Computed values

harmonic transition-state theory on rev-vdW-DF2 run on H-transfer step from adsorbed CH₂CCH₂ to the Mo(111) surface, CH₂CCH₂* → CH₂CCH* + H* (remark: this method missed its lab check on barriers) finished: log10(kf/s⁻¹) at 200 °C = 11.6, log10(kf/s⁻¹) at 300 °C = 11.8, log10(kf/s⁻¹) at 400 °C = 11.9, log10 of the reverse reaction rate per site in s⁻¹ at unit coverages and 300 °C = 3.7, log10 of the fraction of gas-phase collisions with the surface that lead to reaction at 300 °C = 0.0
harmonic transition-state theory on r2SCAN+rVV10//rev-vdW-DF2 run on splitting of Co(CO)₂* into Co(CO)* and CO* on the CoSi₂(111) surface with silicon as the outermost layer (remark: the same calculation in rev-vdW-DF2 missed its lab check on barriers) finished: log10(kf/s⁻¹) at 200 °C = 12.4, log10(kf/s⁻¹) at 300 °C = 12.5, log10(kf/s⁻¹) at 400 °C = 12.5, log10 of the reverse reaction rate per site in s⁻¹ at unit coverages and 300 °C = 8.1
harmonic transition-state theory on optB88-vdW//rev-vdW-DF2 run on dissociation of adsorbed CH₂C(C)N into CH₂CC* and N* on Al-terminated Al₃Ta(110) (remark: the same calculation in rev-vdW-DF2 missed its lab check on barriers) finished: log10(kf/s⁻¹) at 200 °C = 0.5, log10(kf/s⁻¹) at 300 °C = 2.8, log10(kf/s⁻¹) at 400 °C = 4.5, log10 of the reverse reaction rate per site in s⁻¹ at unit coverages and 300 °C = 5.7
harmonic transition-state theory on optB88-vdW//rev-vdW-DF2 run on bond scission in CHNH* yielding CNH* + H* on hexagonal MoSi₂(101̄1) terminated by Si atoms (remark: the same calculation in rev-vdW-DF2 missed its lab check on barriers) finished: log10(kf/s⁻¹) at 200 °C = -1.4, log10(kf/s⁻¹) at 300 °C = 1.2, log10(kf/s⁻¹) at 400 °C = 3.1, log10 of the reverse reaction rate per site in s⁻¹ at unit coverages and 300 °C = 4.1
harmonic transition-state theory on rev-vdW-DF2 run on reaction step from Al(CH₃)₃Cl* and RuCl(CO)₃* to Ru(CH₃)Cl(CO)₃* and Al(CH₃)₂Cl* on the Ru(0001) facet (remark: this method missed its lab check on barriers; a bond is so stretched that an adsorbate may be little more than its pieces; close to its periodic image, so may depend on the cell's size; the barrier may be far too high, as the path may not begin at the reactant's lowest pose; the path may not begin at the reactant's pose; only an estimate, as no saddle converged) finished: base-10 logarithm of the per-site forward rate constant in s⁻¹ at 200 °C and unit coverages = -11.8, base-10 logarithm of the per-site forward rate constant in s⁻¹ at 300 °C and unit coverages = -7.2, base-10 logarithm of the per-site forward rate constant in s⁻¹ at 400 °C and unit coverages = -3.9
harmonic transition-state theory on rev-vdW-DF2 run on the reaction SiIN(C(CH3)(NCH3))(CH3)* → SiN(C(CH3)(NCH3))(CH3)* + I* on Ru/Si-terminated CsCl-type RuSi(110) (remark: this method missed its lab check on barriers; the surface itself rearranges) finished: log10(kf/s⁻¹) at 200 °C = 8.3, log10(kf/s⁻¹) at 300 °C = 9.0, log10(kf/s⁻¹) at 400 °C = 9.5, log10 of the reverse reaction rate per site in s⁻¹ at unit coverages and 300 °C = 9.7
harmonic transition-state theory on r2SCAN+rVV10//rev-vdW-DF2 run on H-transfer step from adsorbed CHCHCHCHC(CH)O to the Ir(211) surface, CHCHCHCHC(CH)O* → CHCHCHCHC(C)O* + H* (remark: the same calculation in rev-vdW-DF2 missed its lab check on barriers) finished: log10(kf/s⁻¹) at 200 °C = 3.3, log10(kf/s⁻¹) at 300 °C = 5.1, log10(kf/s⁻¹) at 400 °C = 6.4, log10 of the reverse reaction rate per site in s⁻¹ at unit coverages and 300 °C = 1.5
harmonic transition-state theory on r2SCAN+rVV10//rev-vdW-DF2 run on conversion of adsorbed CH₃NC(CH₃)NCH and adsorbed oxygen into adsorbed CH₃NC(CH₃)NC and adsorbed OH on Ni(111) (remark: the same calculation in rev-vdW-DF2 missed its lab check on barriers) finished: base-10 logarithm of the per-site forward rate constant in s⁻¹ at 200 °C and unit coverages = 0.9, base-10 logarithm of the per-site forward rate constant in s⁻¹ at 300 °C and unit coverages = 3.1, base-10 logarithm of the per-site forward rate constant in s⁻¹ at 400 °C and unit coverages = 4.7, log10 of the reverse reaction rate per site in s⁻¹ at unit coverages and 300 °C = 1.1
harmonic transition-state theory on optB88-vdW//rev-vdW-DF2 run on conversion of adsorbed CH₃N(CH₂)CH₃ and adsorbed oxygen into adsorbed CH₃N(CH)CH₃ and adsorbed OH on W(110) (remark: the same calculation in rev-vdW-DF2 missed its lab check on barriers) finished: base-10 logarithm of the per-site forward rate constant in s⁻¹ at 200 °C and unit coverages = -1.1, base-10 logarithm of the per-site forward rate constant in s⁻¹ at 300 °C and unit coverages = 1.4, base-10 logarithm of the per-site forward rate constant in s⁻¹ at 400 °C and unit coverages = 3.1, log10 of the reverse reaction rate per site in s⁻¹ at unit coverages and 300 °C = 8.5
harmonic transition-state theory on RPBE//rev-vdW-DF2 run on the reaction CHCHCH* → C2H2* + CH* on Si-terminated TaSi2(10-12) (remark: the surface itself rearranges) finished: log10(kf/s⁻¹) at 200 °C = 2.1, log10(kf/s⁻¹) at 300 °C = 4.0, log10(kf/s⁻¹) at 400 °C = 5.4, log10 of the reverse reaction rate per site in s⁻¹ at unit coverages and 300 °C = 6.3
harmonic transition-state theory on RPBE//rev-vdW-DF2 run on H–I bond cleavage in adsorbed HI, leaving H* and I*, on θ-CuAl₂(001) with Al termination finished: log10(kf/s⁻¹) at 200 °C = 11.5, log10(kf/s⁻¹) at 300 °C = 11.7, log10(kf/s⁻¹) at 400 °C = 11.8, log10 of the reverse reaction rate per site in s⁻¹ at unit coverages and 300 °C = 0.1, log10 of the fraction of gas-phase collisions with the surface that lead to reaction at 300 °C = -3.1
harmonic transition-state theory on rev-vdW-DF2 run on reaction Ru(chd)(CO)3* → Ru(cyclo[CH2CHCHCHCHCH])(CO)3* + H* on Al-terminated RuAl(100), chd: 1,3-cyclohexadiene (remark: this method missed its lab check on barriers; an adsorbed state has a lower form, perhaps behind a barrier; the barrier may be too low, as DFT didn't follow the whole path) finished: log10(kf/s⁻¹) at 200 °C = 8.2, log10(kf/s⁻¹) at 300 °C = 9.3, log10(kf/s⁻¹) at 400 °C = 10.1
harmonic transition-state theory on rev-vdW-DF2 run on the reaction CoH(PF3)2* → Co(PF3)2* + H* on Co(0001) (remark: this method missed its lab check on barriers) finished: log10(kf/s⁻¹) at 200 °C = 9.4, log10(kf/s⁻¹) at 300 °C = 10.1, log10(kf/s⁻¹) at 400 °C = 10.6
harmonic transition-state theory on RPBE//rev-vdW-DF2 run on cleavage of SiFCH₃* into CH₃* and SiF* on MnP-type RhSi(011) terminated by Si (axis convention b < a < c) finished: log10(kf/s⁻¹) at 200 °C = 3.7, log10(kf/s⁻¹) at 300 °C = 5.3, log10(kf/s⁻¹) at 400 °C = 6.5, log10 of the reverse reaction rate per site in s⁻¹ at unit coverages and 300 °C = 4.1
harmonic transition-state theory on optB88-vdW//rev-vdW-DF2 run on reaction SiFI₂(a) → SiI₂(a) + F(a) on IrSi(011), Si termination, b < a < c axis convention (remark: the same calculation in rev-vdW-DF2 missed its lab check on barriers) finished: log10(kf/s⁻¹) at 200 °C = 8.0, log10(kf/s⁻¹) at 300 °C = 8.8, log10(kf/s⁻¹) at 400 °C = 9.4, log10 of the reverse reaction rate per site in s⁻¹ at unit coverages and 300 °C = 3.9
harmonic transition-state theory on rev-vdW-DF2 run on reaction Ti(N(CH3)2)3(Cp)* → Ti(N(CH3)2)2(Cp)* + N(CH3)2* on Si-terminated C49-TiSi2(021) (axes a < c < b) (remark: this method missed its lab check on barriers) finished: log10(kf/s⁻¹) at 200 °C = 3.8, log10(kf/s⁻¹) at 300 °C = 5.0, log10(kf/s⁻¹) at 400 °C = 5.8, log10 of the reverse reaction rate per site in s⁻¹ at unit coverages and 300 °C = -7.0, log10 of the fraction of gas-phase collisions with the surface that lead to reaction at 300 °C = -5.8
harmonic transition-state theory on optB88-vdW//rev-vdW-DF2 run on surface reaction TiCpCl3(ads) + AlH₃(ads) → TiCpCl2(ads) + AlH₃Cl(ads) on Al-terminated γ-TiAl(110) (remark: the same calculation in rev-vdW-DF2 missed its lab check on barriers; the path may rise further; only an estimate, as no saddle converged; further bonds break past the saddle) finished: base-10 logarithm of the per-site forward rate constant in s⁻¹ at 200 °C and unit coverages = 8.8, base-10 logarithm of the per-site forward rate constant in s⁻¹ at 300 °C and unit coverages = 9.4, base-10 logarithm of the per-site forward rate constant in s⁻¹ at 400 °C and unit coverages = 9.8
harmonic transition-state theory on RPBE//rev-vdW-DF2 run on the reaction AlH(CH3)2* → AlH(CH3)* + CH3* on Al/Ni-terminated NiAl(110) precovered with 8.5 CO per nm², 0.94 nm² cell (remark: the reactant is unbound in this method, so this means little) finished: log10(kf/s⁻¹) at 200 °C = 3.2, log10(kf/s⁻¹) at 300 °C = 4.8, log10(kf/s⁻¹) at 400 °C = 5.9
harmonic transition-state theory on rev-vdW-DF2 run on splitting of Ti(C₂H₄)Br₃* into TiBr₃* and C₂H₄* on the Al₃Ti(110) surface with aluminum as the outermost layer (remark: this method missed its lab check on barriers) finished: log10(kf/s⁻¹) at 200 °C = 7.7, log10(kf/s⁻¹) at 300 °C = 8.7, log10(kf/s⁻¹) at 400 °C = 9.4
harmonic transition-state theory on optB88-vdW//rev-vdW-DF2 run on reaction Ta(N(CH3)2)2(NH2)* + H* → Ta(N(CH3)2)(NH2)* + HN(CH3)2* on N-terminated ε-TaN(10-11) (remark: the same calculation in rev-vdW-DF2 missed its lab check on barriers; the saddle is only one stage's, and another may be higher; DFT didn't follow the whole path) finished: base-10 logarithm of the per-site forward rate constant in s⁻¹ at 200 °C and unit coverages = -12.8, base-10 logarithm of the per-site forward rate constant in s⁻¹ at 300 °C and unit coverages = -8.2, base-10 logarithm of the per-site forward rate constant in s⁻¹ at 400 °C and unit coverages = -4.9, log10 of the reverse reaction rate per site in s⁻¹ at unit coverages and 300 °C = -2.1
harmonic transition-state theory on RPBE//rev-vdW-DF2 run on surface reaction Si₃H₈_ads + Cl_ads → SiH₃SiH₂SiH₂_ads + HCl_ads on Si-terminated tetragonal WSi₂(112) finished: base-10 logarithm of the per-site forward rate constant in s⁻¹ at 200 °C and unit coverages = -4.4, base-10 logarithm of the per-site forward rate constant in s⁻¹ at 300 °C and unit coverages = -1.5, base-10 logarithm of the per-site forward rate constant in s⁻¹ at 400 °C and unit coverages = 0.5, log10 of the reverse reaction rate per site in s⁻¹ at unit coverages and 300 °C = 3.3
harmonic transition-state theory on optB88-vdW//rev-vdW-DF2 run on H-transfer step from adsorbed CH₂ to the Rh(211) surface, CH₂* → CH* + H* (remark: the same calculation in rev-vdW-DF2 missed its lab check on barriers) finished: log10(kf/s⁻¹) at 200 °C = 10.2, log10(kf/s⁻¹) at 300 °C = 10.7, log10(kf/s⁻¹) at 400 °C = 11.0, log10 of the reverse reaction rate per site in s⁻¹ at unit coverages and 300 °C = 6.5
harmonic transition-state theory on optB88-vdW//rev-vdW-DF2 run on scission of surface-bound CHCHCCO into surface-bound C₂H₂ and CCO on Cu(111) (remark: the same calculation in rev-vdW-DF2 missed its lab check on barriers) finished: log10(kf/s⁻¹) at 200 °C = -0.3, log10(kf/s⁻¹) at 300 °C = 2.0, log10(kf/s⁻¹) at 400 °C = 3.6, log10 of the reverse reaction rate per site in s⁻¹ at unit coverages and 300 °C = 3.9
harmonic transition-state theory on r2SCAN+rVV10//rev-vdW-DF2 run on reaction Pt(MeCp)(CH3)* → Pt(CH3)* + (MeCp)* on Pt(111) (remark: the same calculation in rev-vdW-DF2 missed its lab check on barriers) finished: log10(kf/s⁻¹) at 200 °C = 8.2, log10(kf/s⁻¹) at 300 °C = 9.1, log10(kf/s⁻¹) at 400 °C = 9.8, log10 of the reverse reaction rate per site in s⁻¹ at unit coverages and 300 °C = 6.9
harmonic transition-state theory on RPBE//rev-vdW-DF2 run on ligand-loss step on Al/Ir-terminated IrAl(110) (Ir(CH₃CH(CH₂)CH₃)(CO)₃* → Ir(CO)₃* + CH₃CH(CH₂)CH₃*) (remark: a lower path, on which other bonds change too, may exist) finished: log10(kf/s⁻¹) at 200 °C = -1.0, log10(kf/s⁻¹) at 300 °C = 1.5, log10(kf/s⁻¹) at 400 °C = 3.2, log10 of the reverse reaction rate per site in s⁻¹ at unit coverages and 300 °C = -2.4
harmonic transition-state theory on RPBE//rev-vdW-DF2 run on elementary step CH₃CHCH* → CH₃CCH* + H* at the Al/Co-terminated (110) surface of CoAl finished: log10(kf/s⁻¹) at 200 °C = 6.9, log10(kf/s⁻¹) at 300 °C = 8.0, log10(kf/s⁻¹) at 400 °C = 8.7, log10 of the reverse reaction rate per site in s⁻¹ at unit coverages and 300 °C = 1.4
harmonic transition-state theory on rev-vdW-DF2 run on the reaction SiBr2N(CH3)2* → SiBrN(CH3)2* + Br* on Si-terminated ZrSi2(021) (axes c < a < b) (remark: this method missed its lab check on barriers; no saddle, as the path falls straight to the products) finished: log10(kf/s⁻¹) at 200 °C = 12.7, log10(kf/s⁻¹) at 300 °C = 12.8, log10(kf/s⁻¹) at 400 °C = 12.8, log10 of the reverse reaction rate per site in s⁻¹ at unit coverages and 300 °C = 5.3
harmonic transition-state theory on RPBE//rev-vdW-DF2 run on dissociation of adsorbed SiI₃CH₂CHCH₂ into SiI₂CH₂CHCH₂* and I* on Si-terminated NiSi₂(111) (remark: the reactant is unbound in this method, so this means little) finished: log10(kf/s⁻¹) at 200 °C = 5.4, log10(kf/s⁻¹) at 300 °C = 6.7, log10(kf/s⁻¹) at 400 °C = 7.6
harmonic transition-state theory on rev-vdW-DF2 run on scission of surface-bound CH₂OH into surface-bound CH₂ and OH on the N/Ti termination of TiN(100) (remark: this method missed its lab check on barriers) finished: log10(kf/s⁻¹) at 200 °C = 5.9, log10(kf/s⁻¹) at 300 °C = 7.3, log10(kf/s⁻¹) at 400 °C = 8.2, log10 of the reverse reaction rate per site in s⁻¹ at unit coverages and 300 °C = 3.8
harmonic transition-state theory on RPBE//rev-vdW-DF2 run on the reaction SiF3* → SiF2* + F* on Si-terminated Mo3Si(110) finished: log10(kf/s⁻¹) at 200 °C = 7.5, log10(kf/s⁻¹) at 300 °C = 8.4, log10(kf/s⁻¹) at 400 °C = 9.0, log10 of the reverse reaction rate per site in s⁻¹ at unit coverages and 300 °C = 10.9